DFT results

ordered TiCl₁.₅I₁.₅ (space group #189), point defect Br_I, 1 in every 9 substituted by r2SCAN+D3(BJ) → a-axis length 6.934 Å, unit-cell parameter c 6.031 Å, mean dopant–neighbour distance over the 2 closest atoms 2.605 Å, volume change per atom -1.742 %
Lu1 O4 Ta1 (space group #14) by hybrid DFT (HSE06) → a-axis length 7.502 Å, length of lattice vector b 5.242 Å, unit-cell parameter c 7.480 Å